Calculated properties

Compound  Space group  System  Theory  Result
zinc-blende ZnS  -  point defect Ag<sub>Zn</sub>, charge -1, atom: S with 3 Zn at 2.28 Å and 1 Ag at 2.49 Å, 2.5 Å from the defect  r²SCAN  QTAIM atomic charge of S in the ground state -0.91 e; shift in the QTAIM atomic charge of S from its value in the defect-free crystal 0.03 e
TaN  No. 187  S<sub>i</sub> migration, S sits on an N site and kicks that N out at equilibrium, highest saddle for migration in the (001) plane, coordination 3 N, 3 Ta  r²SCAN  partial charge on sulfur from Bader analysis -0.84 e; S Bader volume 11.4 Å³